Simulation summary

DFT (r2SCAN) run on Mg₆CoGa₂ (space group Imm2) finished: nearest neighbours (Co–Co) = 2.29 Å, nearest neighbours (Mg–Co) = 2.59 Å, nearest neighbours (Mg–Ga) = 2.81 Å
DFT (r2SCAN) run on Au₃InGaSn (space group P2₁/m) finished: formation energy = -0.2 eV per atom
DFT (r2SCAN) run on FeCu₃ (space group P6̄m2) finished: interband ε2 (3 eV) = 12, interband ε2 (5 eV) = 5.6
DFT (r2SCAN) run on Nb₂NiRh (space group P4/mmm) finished: electrons per atom (filled shells, Nb 4d) = 4.3, band centre from the Fermi level (filled shells, Nb 4d) = -2.45 eV, electrons per atom (filled shells, Ni 3d) = 8.7, band centre from the Fermi level (filled shells, Ni 3d) = -2.00 eV, electrons per atom (filled shells, Rh 4d) = 8.2, band centre from the Fermi level (filled shells, Rh 4d) = -3.19 eV
DFT (r2SCAN) run on VNi9Zn2 (space group P4/mmm) finished: interband ε2 (3 eV) = 13, interband ε2 (5 eV) = 5.8
DFT (r2SCAN) run on ferroelectric tin hexathiohypodiphosphate finished: hole mass (at 17° from the normal to the ab plane) = 0.62 m_e, hole mass (along b) = 2.0 m_e, hole mass (at 17° from a) = 4.3 m_e
DFT (r2SCAN) run on CeW₂Si₂C (space group P4/mmm) finished: interband ε2 (3 eV) = 15, interband ε2 (5 eV) = 9.5
DFT (r2SCAN) run on Co₆RhPt (space group P6̄m2) finished: states at the Fermi level per eV per atom of its element (Co 3d) = 0.80, states at the Fermi level per eV per atom of its element (Rh 4d) = 0.56, states at the Fermi level per eV per atom of its element (Pt 5d) = 0.28
DFT (r2SCAN) run on Y₃IrAl₃SnSi (space group P6̄) finished: field gradient Vzz (Y) = 2.70 ×10²¹ V/m², field gradient's asymmetry (Y) = 0.27, field gradient Vzz (Al) = -2.97 ×10²¹ V/m², field gradient's asymmetry (Al) = 0.34, quadrupole coupling size (Al) = 10.5 MHz, highest NQR line (Al) = 3.09 MHz
DFT (r2SCAN) run on ScTi₂Al₅ (space group I4/mmm) finished: plasma frequency = 3.59 eV, rms Fermi velocity = 3.86 ×10⁵ m/s, resistivity times mean free path = 16.4 ×10⁻¹⁶ Ω m², lowest plasma frequency = 3.06 eV, highest plasma frequency = 3.83 eV, resistivity times mean free path along best axis = 15.0 ×10⁻¹⁶ Ω m²
DFT (r2SCAN) run on Ta₃RhBe₈ (space group P3m1) finished: resistivity times mean free path along worst axis = 29.1 ×10⁻¹⁶ Ω m²
DFT (r2SCAN) run on Mg₇Pd₂In₂ (space group Immm) finished: interband ε2 (3 eV) = 8.1, interband ε2 (5 eV) = 2.8